Simulation summary

LDA (VWN) predicts that Sn₂S₃Se (space group P3m1, #156) has a computed largest eigenvalue gap in the neighborhood of the Fermi level of 0.564 eV and a computed energy separation between the highest filled and lowest empty states of 0.564 eV.